K2Li2TeSe (Pmc21) | CAM-B3LYP (remark: doubtful: it includes the strain energy of another functional's geometry) | energy of mixing from KLiTe and KLiSe in the Pnma structure: 15.56 meV/atom